DFT results

Gd3 Hg2 Mg3 Zn1 (space group P$\bar{6}$2m)
functional: r2SCAN meta-GGA
energy of formation: -0.39 eV/atom

Ag2 Ga5 (space group R$\bar{3}$m)
functional: r2SCAN meta-GGA
reflectance (450 nm): 85 %
reflectance (550 nm): 87 %
reflectance (633 nm): 85 %
reflectance (650 nm): 86 %

Cs1 Ni1 S1 (space group C2/m)
functional: r²SCAN+rVV10
colour CIELAB (L*): 52
colour CIELAB (a*): -6
colour CIELAB (b*): -7
colour CIELAB (C*): 9

Al1 Ba1 Bi2 (space group P4/nmm)
functional: r²SCAN+rVV10
band centre from the Fermi level (filled shells, Bi 6p): -2.07 eV

C$_5$H$_6$N$_3$Br (space group P$\bar{1}$)
functional: r²SCAN+rVV10
mean Bader basin volume (C): 8.5 Å³
mean Bader basin volume (H): 5.9 Å³
mean Bader basin volume (N): 15.2 Å³
mean Bader basin volume (Br): 35.6 Å³

H24 Li2 N8 Te2 (space group P$\bar{1}$)
functional: r²SCAN+rVV10
energy above hull: 0.0 meV/atom
cohesive energy: 3.30 eV/atom
density: 1.88 g/cm³
formation energy with spin-orbit coupling: -0.452 eV/atom

Au1 Br8 Na6 (space group I4/mmm)
functional: r²SCAN+rVV10
hole mass (in the ab plane): 17 m_e
hole mass (along c): 6.1 m_e

Al2 Ba1 Ga2 (space group I4/mmm)
functional: r2SCAN meta-GGA
interband ε2 (3 eV): 18
interband ε2 (5 eV): 5.4